DFT results

Within r2SCAN+rVV10, an unsupported 4-cation-layer Hf0.5Zr0.5O2 (110) slab cleaved from the centrosymmetric orthorhombic Pbcn phase (indexing cell: 5.0 × 5.7 × 5.2 Å, cation order: alternating Hf/Zr planes, H2O coverage: 3 per 39 Å² cell on each face) (remark: not checked against measurements; it may have no barrier to the lower form; some molecules are loosely bound and turn easily; sensitive to the arrangement of H; only metastable) is found to have a magnitude of the difference between its faces' vacuum levels of 0.56 eV and a change in ionisation energy from the bare film (from the bulk band edge, mean of both faces) of 0.25 eV.